First-principles data

At the r2SCAN+rVV10 level, amorphous HfO2 with 6.7 OH per nm², after replacing 3.3 OH per nm² by F (1.20 nm² cell) (remark: a rebuilt layer, which a real surface needn't reach; one patch of a glass that a learned potential made) shows a surface-modification-induced change in vacuum level relative to the electrostatic potential at the slab center of 1.16 eV.